a free-standing (100) film of 6 cation layers cut from monoclinic (P21/c) Hf0.5Zr0.5O2, Hf and Zr in alternate planes, with 1 H2O taken up on each face per 27 Å² cell by r2SCAN+rVV10 (remark: the same calculation in HSE06 missed its lab check; sensitive to the arrangement of H; the k-mesh can miss a band edge) -> ionisation energy (from the bulk band edge, mean of both faces) 6.91 eV
isolated slab with 3 metal-atom layers built from bulk P21/c ZrO<sub>2</sub> in the (-111) orientation, H<sub>2</sub>O uptake: 4 per 44 Å² per face by r2SCAN+rVV10 (remark: the same calculation in HSE06 missed its lab check; some molecules are loosely bound and turn easily; sensitive to the arrangement of H; the k-mesh can miss a band edge) -> ionisation energy (from the bulk band edge, face with the higher vacuum level) 6.56 eV, ionisation energy (from the bulk band edge, face with the lower vacuum level) 5.64 eV
a free-standing (111) film of 5 cation layers cut from polar orthorhombic (Pca21) HfO2, polar axis c, 1×2 cell, with 3 × (OH⁻ added on the positive face and H⁺ added on the negative face) per 90 Å² cell by r2SCAN+rVV10 (remark: not checked against measurements; sensitive to the arrangement of H; the k-mesh can miss a band edge) -> ionisation energy (polarization's positive face) 6.37 eV, ionisation energy (polarization's negative face) 5.52 eV, electron affinity (polarization's positive face) 2.16 eV, electron affinity (polarization's negative face) 1.31 eV, computed band gap (counting any surface states) 4.2 eV
freestanding anatase (I41/amd) TiO<sub>2</sub> (100) slab with 6 cation layers, nothing adsorbed on either face by one-shot HSE06 on r2SCAN+rVV10 orbitals and geometries (remark: this method missed its lab check; the k-mesh can miss a band edge) -> ionisation energy (from the bulk band edge, mean of both faces) 8.13 eV
a free-standing (001) film of 6 cation layers cut from β (C2/m) Ga2O3, indexed on a 12.2 × 3.0 × 5.8 Å cell, in-plane lattice relaxed, with areas as cut, bare by r2SCAN+rVV10 (remark: the same calculation in HSE06 missed its lab check; the k-mesh can miss a band edge) -> ionisation energy (from the bulk band edge, mean of both faces) 9.72 eV
substrate-free alpha-Al<sub>2</sub>O<sub>3</sub> film (R-3c corundum) with (01-12) orientation and 8 layers of cations, orientation given for a 4.8 × 4.8 × 13.0 Å bulk cell, each surface carrying 1 adsorbed HCl per 24 Å² by one-shot HSE06 on r2SCAN+rVV10 orbitals and geometries (remark: not checked against measurements; sensitive to the arrangement of H; the k-mesh can miss a band edge) -> ionisation energy (mean of both faces) 9.25 eV, electron affinity (mean of both faces) 2.62 eV, computed band gap (counting any surface states) 6.6 eV
a free-standing (100) film of 5 cation layers cut from body-centred tetragonal (P42/mnm) GaN, indexed on a 5.5 × 5.5 × 3.2 Å cell, bare by one-shot HSE06 on r2SCAN+rVV10 orbitals and geometries (remark: not checked against measurements; the k-mesh can miss a band edge) -> ionisation energy (mean of both faces) 6.38 eV, electron affinity (mean of both faces) 3.28 eV, computed band gap (counting any surface states) 3.1 eV
free-standing (100) film of 8 cation layers cut from body-centred tetragonal (P42/mnm) AlN, indices in the a, b, c = 5.3, 5.3, 3.1 Å setting, adsorbate-free by r2SCAN+rVV10 (remark: the same calculation in HSE06 missed its lab check; the k-mesh can miss a band edge) -> ionisation energy (from the bulk band edge, mean of both faces) 6.22 eV